{"formula": "hexagonal Ti4AgC3", "sg": "P6_3/mmc", "case": "gold at the silver position (AuAg), 25% Au-doped", "xc": "AM05", "electronic density of states near the Fermi level (within about 0.4 eV) [states/eV per atom]": 0.461}
{"formula": "FeTi2Si2", "sg": "C2/m", "xc": "AM05", "remark": "doubtful: it includes the strain energy of another functional's geometry", "formation energy per atom [eV/atom]": -0.82}
{"formula": "BaPdCu5P2", "sg": "P4/mmm", "case": "Se substituting for P, 1 in 8", "xc": "HISS", "electronic density of states near the Fermi level (within about 0.4 eV) [states/eV per atom]": 0.146}
{"formula": "tetragonal MgPt8(1 1 0) slab", "sg": "I4/mmm", "case": "17.6 Å thick film", "xc": "r2SCAN meta-GGA", "workfunction [eV]": 5.51}
{"formula": "Th3P4-type La3Te4", "case": "neutral argon interstitial (Ar(i)), supercell size: 28 atoms, chemical potential limit: Te-rich", "xc": "SOGGA", "remark": "doubtful: it includes the strain energy of another functional's geometry", "defect formation enthalpy ΔH_f [eV]": 3.37}
{"formula": "Ga2S2Te", "sg": "R-3m", "case": "sheet, 2 layers", "xc": "rVV10", "electronic density of states near the Fermi level (within about 0.2 eV) [states/eV per atom]": 0.285}
{"formula": "tetragonal PtNi4Cu4(1 0 0) slab", "sg": "I4/mmm", "case": "7.6 Å thick film", "xc": "PET-OMat-S (machine-learned potential)", "specific surface energy [J m-2]": 2.04}
{"formula": "rhombohedral Cd2AlBiO6", "sg": "R3", "case": "silver at the cadmium position (AgCd) (site 2 of 2), 1 in every 8 substituted", "xc": "r2SCAN+D3(BJ)-ATM", "calculated largest energy gap near the Fermi level [eV]": 0.408, "calculated energy separation between the highest filled and lowest empty states [eV]": 0.000}
{"formula": "tetragonal Rh2In2Sn(1 0 0) slab", "sg": "P4/mbm", "case": "10.6 Å thick film", "xc": "HISS+SOC", "remark": "doubtful: it includes the strain energy of another functional's geometry", "specific surface energy [J m-2]": 1.41}
{"formula": "hexagonal CaAlAsO(11-20) slab", "sg": "P6_3mc", "case": "7.8 Å thick film", "xc": "r2SCAN meta-GGA", "specific surface energy [J m-2]": 0.89}
{"formula": "tetragonal Y5Cu4Ga(1 1 0) slab", "sg": "P4/mmm", "case": "4.9 Å thick film", "xc": "DFT-LDA", "workfunction [eV]": 3.43}
{"formula": "hexagonal Y2IrGa3", "sg": "P6_3/mmc", "case": "aluminum at the gallium position (AlGa), 1 in every 18 substituted", "xc": "HSE06 hybrid DFT", "remark": "doubtful: it includes the strain energy of another functional's geometry", "energy of substitution [eV]": -0.07}
{"formula": "trigonal Ga6Al3As5TeSb3", "sg": "P31m", "case": "intermediate pair", "xc": "PET-OMAD-S (machine-learned potential)", "pair interaction energy (negative = attractive) [eV]": 0.122}
{"formula": "tetragonal FrLiZnPo2", "sg": "I-4m2", "xc": "DFT (PBEsol)", "calculated largest energy gap near the Fermi level [eV]": 0.562, "calculated energy separation between the highest filled and lowest empty states [eV]": 0.562}
{"formula": "tetragonal V2Ir3Al(1 1 0) slab", "sg": "P4/mmm", "case": "5.9 Å thick film", "xc": "r2SCAN+SOC", "workfunction [eV]": 4.90}
{"formula": "triclinic LiC2HO2", "sg": "P-1", "xc": "DD-r2SCANH", "calculated largest energy gap near the Fermi level [eV]": 6.494, "calculated energy separation between the highest filled and lowest empty states [eV]": 6.494}